Co4ZrTaSi4 [Cmmm, orthorhombic] by SCAN → formation energy per atom -0.62 eV atom⁻¹
Mg2Hg3Zn3Se8 [P3m1, trigonal] by r2SCAN+D3(BJ) (remark: doubtful: it includes the strain energy of another functional's geometry) → formation energy per atom -0.73 eV atom⁻¹
HfTi2N [Cmmm] by r2SCAN-L → formation energy per atom -1.08 eV atom⁻¹
TiRh2Cu [P4/mmm] by LDA → formation energy per atom -0.55 eV atom⁻¹
TiNi2P2 [I4/mmm] by r2SCAN → formation energy per atom -0.74 eV atom⁻¹
PtGaGe [F-43m, cubic] by LDA → formation energy per atom -0.51 eV atom⁻¹
BiSbTe3 [P2/m, monoclinic] by r2SCAN+D4 → formation energy per atom -0.20 eV atom⁻¹
Hg3CdSSe3 [R3m, rhombohedral] by PBEsol → formation energy per atom -0.20 eV atom⁻¹
NaAgGa2Te4 [I-4, tetragonal] by r2SCAN → formation energy per atom -0.51 eV atom⁻¹
MgCuVO4 [Cmcm] by r2SCAN+D3(BJ)-ATM → formation energy per atom -2.29 eV atom⁻¹
La3AgN3 [P4/mmm] by LDA (remark: doubtful: it includes the strain energy of another functional's geometry) → formation energy per atom -1.28 eV atom⁻¹
Sc2LaCu [P4mm] by LDA (remark: doubtful) → formation energy per atom -0.02 eV atom⁻¹
Cd3Se2Te [Imm2, orthorhombic] by LDA → formation energy per atom -0.48 eV atom⁻¹
PbSn4SeTe4 [I4mm, tetragonal] by HSE06 → formation energy per atom -0.32 eV atom⁻¹
Mo3Rh5 [Amm2] by r2SCAN → formation energy per atom -0.22 eV atom⁻¹
In4Al3Sb4As3 [R3m, rhombohedral] by MS-B86bl (remark: doubtful: it includes the strain energy of another functional's geometry) → formation energy per atom -0.19 eV atom⁻¹